| compound | symmetry | case | method | remark | result |
|---|---|---|---|---|---|
| Ca4Pt2Pd(10-11) surface | No. 166 | film 8.3 angstroms in thickness | MS1 | - | density of states within about 0.2 eV of the Fermi energy 0.462 states/eV per atom |
| ZrSSe | No. 6 | niobium-for-zirconium substitution (NbZr) (next to 4 S and 2 Se), substitution level 1/8 | rev-vdW-DF2 | doubtful | total spin moment ms of the cell 0.998 Bohr magnetons; maximum atom-resolved spin moment 0.548 Bohr magnetons |
| MgCd2Se3 | No. 44 | neutral missing cadmium atom (VCd), calculated in a cell of 30 atoms | hybrid DFT (HSE06) | - | computed maximum gap around the Fermi energy 1.691 eV; maximum atom-resolved spin moment 0.368 Bohr magnetons |
| Fe5Co6Ge | No. 71 | - | DFT (r2SCAN) | - | density of states within about 0.4 eV of the Fermi energy 0.359 states/eV per atom; spin polarization near the Fermi level -23.73 %; maximum atom-resolved spin moment 3.152 Bohr magnetons |